| Formula | Symmetry | Case | Functional | Remark | Result |
|---|---|---|---|---|---|
| (110) GaCoMnNb surface | F-43m | 10.4 Å thin film | DFT (PBEsol) | - | N(E) within ~0.2 eV of EF 0.647 states/eV per atom; electron spin polarization in an energy window around EF -26.73 %; largest atomic spin magnetic moment 3.107 μ_B |
| Ga3Pd2Sr | P6/mmm | - | DFT (PBEsol) | - | ΔHf -0.6 eV/atom |
| Pd6Ge2Sb | P31m | Sb-site Ga, 1-in-6 replacement | BEEF-vdW | doubtful: it includes the strain energy of another functional's geometry | substitutional energy -0.8 eV |
| AlSc3O6 | C2/m | neutral Sc vacancy (6-fold site), vs. pure elements, 40 atoms/cell | DFT (PBEsol) | - | formation energy E_f 12.0 eV |
| Ga7W4Ta2B | C2 | - | r2SCAN meta-GGA | - | V/N 15 Å3/atom |
| Zr5C4N | C2/m | - | HISS | - | N(E) within ~0.4 eV of EF 0.117 states/eV per atom |
| AlTa3C2 MAX phase | - | Al-site Mg, 25% Mg-doped | r2SCAN meta-GGA | - | N(E) within ~0.4 eV of EF 0.273 states/eV per atom |
| CoRhMnSi | F-43m | - | optPBE-vdW | - | N(E) within ~0.4 eV of EF 0.392 states/eV per atom; electron spin polarization in an energy window around EF 42.05 %; largest atomic spin magnetic moment 3.305 μ_B |
| IrHf6Sb2 | P31m | Sb-site Pb, 1-in-6 replacement | optB88-vdW | doubtful: it includes the strain energy of another functional's geometry | substitutional energy 1.4 eV |
| Co2Sc2Mg3 | P2/m | - | r2SCAN meta-GGA | - | a-axis lattice constant 3.540 Å; lattice constant b 3.536 Å; cell length c 10.80 Å; density 3.495 g cm⁻³; mean NN distance 2.623 Å; average distance from Sc to its 6 nearest neighbors 2.673 Å |
| (11-20) AgLaSeTe surface | R-3m | 4.7 Å thin film | HISS | - | theoretical smallest direct gap 2.674 eV |
| Co3Si2Ge2 | Cm | - | SevenNet-0 (machine-learned potential) | - | Debye temperature from elastic constants 340.9 K |
| Sr2Pt3GaSi4 | P-4m2 | neutral Si vacancy (site 3 of 3), 30-atom cell | DFT (PBEsol) | - | N(E) within ~0.4 eV of EF 0.423 states/eV per atom |
| SnAu5 | C2/m | - | TPSS | - | reflectance R at λ = 589 nm 74.64 %; k at 589 nm 4.216; RI at 193 nm 1.496; k at 193 nm 1.799 |
| paraelectric Al2BaO4 | - | Al-site Pb, 8.33% Pb-doped | r²SCAN+rVV10 | - | net spin magnetisation per cell 1 μ_B; largest atomic spin magnetic moment 0.191 μ_B |
| MnAu2Ag6 | C2/m | (001) surface, 6.0 Å film | r2SCAN meta-GGA | doubtful | N(E) within ~0.2 eV of EF 0.412 states/eV per atom; electron spin polarization in an energy window around EF -16.56 % |